Simulation summary

Q: What does HSE give for Sc2SiS (Cmcm)?
A: The D_calc is 3.51 g/cm³ and the decomposition energy (negative if stable) is 4 meV atom⁻¹.

Task: estimate the r²SCAN result for IrGe2 (Fm-3m).
Answer: net spin moment 0.00 μB per atom